With DFT (r2SCAN), we obtain for a (001)-oriented surface of monoclinic CeErS3 (#11) (S termination above Ce) a work function of 3.00 eV.

With DFT (r2SCAN), we obtain for a V_Sc^{×} center in orthorhombic Cu2Sc2O5 (#33) (under Sc-rich growth conditions, 4a site at x = 0.21, y = 0.28, z = 0.39) a change of net moment of 1 μB.

With DFT (r2SCAN), we obtain for a (100)-oriented surface of monoclinic Y5Si4 (#14) (Si termination above Y and Y) an outer atoms move out from slab middle (Si) of -0.14 Å.

With DFT (r2SCAN), we obtain for a (001)-oriented surface of orthorhombic DyCd3 (#63) (DyCd3 termination above DyCd3) an outer atoms move out from slab middle (Dy) of -0.06 Å and an outer atoms move out from slab middle (Cd) of 0.12 Å.

With DFT (r2SCAN), we obtain for a (010)-oriented surface of monoclinic BeGeAsP (#9) (BeP termination above GeAs) a surface energy of 1.03 J/m².

With DFT (r2SCAN), we obtain for a (110)-oriented surface of tetragonal Ta4Rh5Sb5 (#82) (Rh termination above TaSb) a work function of 4.26 eV.

Calculations on a (110)-oriented surface of delta-NiIn (#221) (NiIn termination above NiIn) with DFT (r2SCAN) yield an outer atoms move out from slab middle (Ni) of -0.15 Å and an outer atoms move out from slab middle (In) of 0.17 Å.

Calculations on a (10-10)-oriented surface of hexagonal Hf3Cu4Si2 (#189) (half a plane of Cu termination above HfCu2) with DFT (r2SCAN) yield a work function of 4.27 eV.

Calculations on interstitial O in M-YTaO4 (C2/c) with r²SCAN with HSE06 band edges yield a unpaired electrons (charge +2) of 0.00, a unpaired electrons (charge +1) of 1, a unpaired electrons (charge 0) of 0.00 and a unpaired electrons (charge -2) of 0.00.

With DFT (r2SCAN), we obtain for the (10-11) surface of Hf3Al4C6 (R-3m) (ending in C over Hf and Al) a work function of 4.69 eV.

With r²SCAN with HSE06 band edges, we obtain for Cu vacancy in Cu2GaAlSe2S2 (C2) (site 2a at 0 0 0, in the growth that favours it most) a formation energy with Fermi level at valence band top (charge 0) of 0.63 eV and a formation energy with Fermi level at valence band top (charge -1) of 0.73 eV.

With DFT (r2SCAN), we obtain for a (001)-oriented surface of orthorhombic ScC (scandium monocarbide) (#62) (Sc termination above 2 C, Sc and Sc) a surface energy of 2.00 J/m².

With r²SCAN+rVV10, we obtain for monoclinic IrF4 (iridium tetrafluoride) (#14) a volume of 12.0 Å³ per atom.

Calculations on a (103)-oriented surface of tetragonal BaRh2B2 (#139) (Rh termination above B) with DFT (r2SCAN) yield a surface energy of 1.35 J/m².

With r²SCAN with HSE06 band edges, we obtain for a Zn_i center in trigonal MgZnO2 (#156) (remark: further charges may be stable) a unpaired electrons (charge +2) of 0.00 and a unpaired electrons (charge +1) of 1.

With DFT (r2SCAN), we obtain for a (110)-oriented surface of tetragonal Li4UO5 (#87) (Li termination above O, from the bulk band edges) an electron affinity of 3.41 eV.